Computed values

We ran DFT-r2SCAN on Sc5RuAl4 (space group P4/mmm) (remark: metallic, and in good metals electrons carry most of the heat) and found that its electronic thermal conductivity by Wiedemann Franz at 300 K is 32 W/(m K), its bulk over shear modulus is 1.77, its longitudinal sound speed is 6.47 km/s, its transverse sound speed is 3.67 km/s, its mean sound speed is 4.08 km/s, its Debye temperature is 459 K and its minimum lattice thermal conductivity is 1.1 W/(m K).

When SrAgZnSi2 (space group I-4m2) is calculated with DFT-r2SCAN (remark: metallic, and in good metals electrons carry most of the heat), the electronic thermal conductivity by Wiedemann Franz at 300 K is 53 W/(m K), the bulk over shear modulus is 1.47, the longitudinal sound speed is 5.18 km/s, the transverse sound speed is 3.10 km/s, the mean sound speed is 3.43 km/s, the Debye temperature is 379 K and the minimum lattice thermal conductivity is 0.87 W/(m K).